Task: estimate the GGA-PBEsol result for a (110) film of Cs2NaTiBr6 (about 8 Å thick) (remark: doubtful: the gap is so narrow that the bands may be crossed or inverted).
Answer: calculated band gap 0.08 eV

Q: What does r²SCAN give for P substituting for S (next to 3 W) in a sheet of TaW2SnS8 (1 in 32)?
A: The work function Φ is 5.96 eV.

Q: What does GGA-PBEsol give for ZrPo (10-10) (P63/mmc) (film 16.3 angstroms in thickness)?
A: The work function Φ is 3.60 eV.

Q: What does rVV10 give for a neutral Te-site vacancy (site 1 of 4) in AsTe2 (P21) (36-atom supercell)?
A: The DOS near EF (about ±0.4 eV) is 0.364 states/eV per atom.

Q: What does vdW-DF2 give for BNbO4 (F-43m) (remark: doubtful: it includes the strain energy of another functional's geometry)?
A: The E_f is -2.75 eV atom⁻¹.

Task: estimate the r²SCAN result for a thin film exposing the (10-10) face of MoVC2 (≈10 Å thick, C → B substitution at the outermost C sites).
Answer: work function Φ 4.80 eV

Task: estimate the PBEsol+U result for Ni on the Au site in NaAuO2 (Cmcm) (1 out of 8).
Answer: calculated energy of the lowest unoccupied state relative to the highest occupied state 0.668 eV

Q: What does MACE-MPA-0 (machine-learned potential) give for RuFeIr4 (Pmmm)?
A: The E_f is -0.03 eV atom⁻¹.